r2SCAN+rVV10 run on ZnBe2O3 (space group Cmc21) finished: volume = 8 Å3/atom
r2SCAN+rVV10 run on K6PdAs2 (space group R-3m) finished: volume = 31 Å3/atom
r2SCAN+rVV10 run on ordered CaTe0.8S0.2 (space group R-3m) finished: volume = 30 Å3/atom
r²SCAN run on NiRuSb6 (space group Pn-3) finished: volume = 25 Å3/atom
r²SCAN run on In3GaO6 (space group Pna21) finished: volume = 13 Å3/atom
r²SCAN run on Ti3W10C13 (space group R-3m) finished: volume = 10 Å3/atom
r²SCAN run on ScCoSn (space group F-43m) finished: volume = 20 Å3/atom
r²SCAN run on V4WSi3 (space group I4/mcm) finished: volume = 13 Å3/atom
r2SCAN+U+rVV10 run on VO2F (space group C2/c) finished: volume = 13 Å3/atom
r²SCAN run on V8PtSi7As8 (space group P-4m2) finished: volume = 15 Å3/atom
r2SCAN+rVV10 run on Li6AlTa24Se49 (space group Cm) finished: volume = 26 Å3/atom
r²SCAN run on Pt4BeZn3 (space group P4/mmm) finished: volume = 13 Å3/atom